[optB86b-vdW] CoFe, (010) film, about 8 Å thick ({110} on the underlying cubic axes), with Mn for the outermost Fe: E_vac − E_F = 5.0 eV
[r2SCAN+SOC] triclinic Ti₆CN₅ (P1̄, No. 2): near-Fermi-level density of states (DOS, window half-width ≈ 0.4 eV) = 0.381 states/eV per atom